Calculated properties

Compound & Functional & Remark & Electrooptic constant r$_{33}$ [pm/V] & Electrooptic constant r$_{51}$ [pm/V] & Electrooptic constant r$_{42}$ [pm/V] & Electrooptic constant r$_{31}$ [pm/V] & Electrooptic constant r$_{13}$ [pm/V] & Electrooptic constant r$_{11}$ [pm/V] \\
\hline
brushite (CaHPO$_4$·2H$_2$O) & r2SCAN and r2SCAN+rVV10 & signs depend on the cell's orientation & -1.50 & 0.55 & -0.54 & 0.52 & 0.48 & 0.32 \\